Calculated properties

Calculations on the (110) surface plane of F4OSi2Te (space group #63) with r2SCAN+rVV10 yield a γ_surf of 0.11 J/m^2.

Calculations on the (103) surface plane of Cu2LaO2Se2Y (space group #99) with r2SCAN yield a γ_surf of 0.76 J/m^2.

Calculations on the (0001) surface plane of Lu6N20Zr13 (space group #166) with r2SCAN yield a γ_surf of 0.39 J/m^2.

Calculations on the (110) surface of Ta2Ir2GaAs (space group I-42d) with r2SCAN yield a γ_surf of 2.47 J/m^2.

Calculations on the (121) surface plane of Co2Nb2NiSi3Ti (space group #62) (non-spin-polarized) with r2SCAN yield a γ_surf of 2.68 J/m^2.

Calculations on the (411) surface plane of S4TaTl3 (space group #217) with r2SCAN yield a γ_surf of 0.21 J/m^2.

With r2SCAN+rVV10, we obtain for the (301) surface plane of AgS4SiTlZn (space group #82) a γ_surf of 0.42 J/m^2.

With r2SCAN+U, we obtain for the (10-11) surface plane of Al3CoO6 (space group #167) (non-spin-polarized) a γ_surf of 1.90 J/m^2.

With r2SCAN+rVV10, we obtain for the (211) surface plane of NaCl-type LaO a γ_surf of 1.37 J/m^2.

Calculations on the (11-26) surface plane of AlBiO6PbTi (space group #160) with r2SCAN yield a γ_surf of 1.01 J/m^2.

Calculations on the (230) surface plane of AlBeLiSe4Zn (space group #7) with r2SCAN+rVV10 (remark: perhaps lowered by a distortion) yield a γ_surf of 0.55 J/m^2.

With r2SCAN, we obtain for the (110) surface of Pd4AgHg3 (space group Cmmm) a γ_surf of 0.98 J/m^2.

Calculations on the (100) surface plane of Ni3Sb3Ti2 (space group #44) (non-spin-polarized) with r2SCAN yield a γ_surf of 1.39 J/m^2.

Calculations on the (111) surface plane of Ag2O (space group #227) with r2SCAN yield a γ_surf of 0.40 J/m^2.

Calculations on the (10-12) surface plane of Al2S6Ta (space group #162) with r2SCAN+D4 yield a γ_surf of 0.21 J/m^2.

Calculations on the (01-12) surface plane of Gd12In3O24Pb (space group #148) with r2SCAN yield a γ_surf of 1.29 J/m^2.